Compound & Space group & Functional & Theoretical band gap [eV] \\
\hline
HgZn$_2$NpO$_6$ & P$\bar{1}$ & DFT-HSE06 & 3.62 \\
C$_4$H$_{12}$Br$_4$CuN$_2$ & C2/c & DFT-HSE06 & 2.09 \\
Na$_4$Sc$_3$CrTe$_8$ & R$\bar{3}$m & DFT-HSE06 & 0.74 \\
SrPd4Si & Pmma & DFT-r2SCAN & 0.00 \\
Na$_2$WTe$_4$O$_{12}$ & C2/c & DFT-HSE06 & 4.24 \\
K$_3$AgF$_4$ & I4/mmm & DFT-HSE06 & 4.38 \\
RbNiIO$_6$ & P312 & DFT-HSE06 & 3.27 \\
Li$_2$Ca$_3$MgSi$_2$N$_6$ & C2/m & DFT-HSE06 & 3.92 \\
K3LiSe2 & Ibam & r²SCAN+rVV10 & 2.50 \\
Sr(IO$_3$)$_2$ (strontium iodate) & P$\bar{1}$ & DFT-r2SCAN & 4.05 \\
Cu$_2$ZrSe$_3$ & P2$_1$/m & DFT-HSE06 & 1.01 \\
BaZnTiSe$_4$ & P4/nbm & r²SCAN+rVV10 & 1.94 \\
C$_6$H$_6$IN & P3$_2$ & r²SCAN+rVV10 & 3.28 \\
CoTaO4 & C2/m & DFT-HSE06 & 3.40 \\
LaCeTi$_2$O$_6$ & Pmn2$_1$ & DFT-HSE06 & 1.60 \\
Na2BaU2O7 & I4/mmm & r²SCAN+U & 2.49 \\
Mn$_2$FeCr$_3$O$_8$ & R$\bar{3}$m & DFT-HSE06 & 3.05 \\
TaRhPt & Imm2 & DFT-r2SCAN & 0.00 \\
C$_7$H$_7$CuINO$_2$ & P2$_1$/c & DFT-HSE06 & 1.97 \\
CaCuScSe3 & Cmcm & DFT-HSE06 & 1.51 \\
K$_2$NpBr$_6$ & P$\bar{3}$1m & DFT-HSE06 & 3.08 \\
Ni5CoTe12 & C2/m & r²SCAN+rVV10 & 0.00 \\
Na$_2$LiGaSb$_2$ & Ibam & DFT-HSE06 & 0.27 \\
Rb$_2$Cd$_2$O$_3$ & P2$_1$/c & DFT-r2SCAN & 1.09 \\